Computed values

Y3GaO6 (Cmc21, orthorhombic)
functional: r²SCAN
lattice thermal conductivity in its best direction at 300 K by the Boltzmann equation in r2SCAN: 7.27 W/(m K)

BiCuTe2 (Pnma, orthorhombic)
functional: r²SCAN
bulk modulus: 36 GPa

Pr2CuFeO6 (P21/c)
functional: r²SCAN+U with independent particles and r²SCAN+U's gap, where absorption reaches 1 per μm
remark: by direct transitions alone, 0.35 eV above the indirect gap
photon energy at which absorption reaches 1 per μm: 0.98 eV

YWN2 (0 1 1) surface (Pnma, orthorhombic)
functional: r²SCAN
surface energy: 2.0 J/m²